With r2SCAN meta-GGA, we obtain for Sc4Sn2CN (space group P-3m1) a states at Fermi level with spin-orbit coupling of 0.40 per eV per atom. Calculations on chromium platinum boride (Cr3PtB3) (space group Cmcm, no. 63) with r2SCAN meta-GGA yield a states at Fermi level with spin-orbit coupling of 0.33 per eV per atom and a cohesive energy with spin-orbit coupling of 5.17 eV/atom. Calculations on actinium rhodium iodide (Ac2Rh2I) (space group P-6m2, no. 187) with r2SCAN+rVV10 yield a states at Fermi level with spin-orbit coupling of 0.62 per eV per atom. Calculations on Sr5CaAu6 (space group Immm) with r2SCAN meta-GGA yield a states at Fermi level with spin-orbit coupling of 0.65 per eV per atom. With r2SCAN meta-GGA, we obtain for the Sc-Os-Ir compound Sc2OsIr (space group Fm-3m, no. 225) a states at Fermi level with spin-orbit coupling of 0.51 per eV per atom and a cohesive energy with spin-orbit coupling of 6.30 eV/atom. Calculations on lithium manganese tantalum sulfide (Li4Mn3TaS8) (space group R-3m, no. 166) with r2SCAN meta-GGA yield a states at Fermi level with spin-orbit coupling of 0.34 per eV per atom and a cohesive energy with spin-orbit coupling of 4.16 eV/atom. With r2SCAN meta-GGA, we obtain for rhodium bismuth antimonide (Rh2BiSb) (space group P2_1/c, no. 14) a states at Fermi level with spin-orbit coupling of 0.43 per eV per atom. Calculations on Ba2MnPt4Ga3 (space group P-4m2) with r2SCAN meta-GGA yield a states at Fermi level with spin-orbit coupling of 0.48 per eV per atom. Calculations on tantalum iridium boride (Ta2IrB2) (space group P4/mbm, no. 127) with r2SCAN meta-GGA yield a states at Fermi level with spin-orbit coupling of 0.56 per eV per atom and a cohesive energy with spin-orbit coupling of 7.53 eV/atom. Calculations on Hf2Al6Si (space group C2/m) with r2SCAN meta-GGA yield a states at Fermi level with spin-orbit coupling of 0.41 per eV per atom and a cohesive energy with spin-orbit coupling of 4.54 eV/atom. Calculations on the Ni-Pd-Pt compound NiPd2Pt (space group P4/mmm, no. 123) with r2SCAN meta-GGA yield a states at Fermi level with spin-orbit coupling of 0.88 per eV per atom. Calculations on thallium copper bromide (TlCu3Br8) (space group Pm, no. 6) with r2SCAN+U+rVV10 yield a states at Fermi level with spin-orbit coupling of 0.36 per eV per atom. With r2SCAN meta-GGA, we obtain for the Y-Rh-Ir compound Y4Rh2Ir (space group R-3m, no. 166) a states at Fermi level with spin-orbit coupling of 0.48 per eV per atom and a cohesive energy with spin-orbit coupling of 5.52 eV/atom. Calculations on the Ni-Zn-Sn compound Ni15Zn4Sn (space group P4/mmm, no. 123) with r2SCAN meta-GGA yield a states at Fermi level with spin-orbit coupling of 0.66 per eV per atom. With r2SCAN meta-GGA, we obtain for yttrium nickel telluride (Y4NiTe) (space group Pnma, no. 62) a states at Fermi level with spin-orbit coupling of 0.59 per eV per atom. With r2SCAN meta-GGA, we obtain for the Sr-Pt-Al compound SrPtAl3 (space group Pnma, no. 62) a states at Fermi level with spin-orbit coupling of 0.33 per eV per atom. With r2SCAN meta-GGA, we obtain for the Pt-Cu-Au compound PtCu2Au (space group P4/mmm, no. 123) a states at Fermi level with spin-orbit coupling of 0.34 per eV per atom. Calculations on magnesium palladium antimonide (Mg4Pd15Sb) (space group P4/mmm, no. 123) with r2SCAN meta-GGA yield a states at Fermi level with spin-orbit coupling of 0.76 per eV per atom. Calculations on silver tin antimonide (AgSnSb) (space group F-43m, no. 216) with r2SCAN+rVV10 yield a states at Fermi level with spin-orbit coupling of 0.24 per eV per atom. With r2SCAN meta-GGA, we obtain for magnesium copper antimonide (MgCuSb) (space group P6_3/mmc, no. 194) a states at Fermi level with spin-orbit coupling of 0.11 per eV per atom. Calculations on strontium magnesium silver antimonide (Sr2MgAg3Sb4) (space group P-4m2, no. 115) with r2SCAN+rVV10 yield a states at Fermi level with spin-orbit coupling of 0.12 per eV per atom. Calculations on Mg3In2Sn (space group P4/mmm) with r2SCAN meta-GGA yield a states at Fermi level with spin-orbit coupling of 0.36 per eV per atom. With r2SCAN meta-GGA, we obtain for the Sc-Rh-Bi compound Sc6RhBi2 (space group P-62m, no. 189) a states at Fermi level with spin-orbit coupling of 0.60 per eV per atom. With r2SCAN meta-GGA, we obtain for the Ta-Nb-V compound TaNb4V (space group P-3m1, no. 164) a states at Fermi level with spin-orbit coupling of 1.03 per eV per atom and a cohesive energy with spin-orbit coupling of 6.24 eV/atom.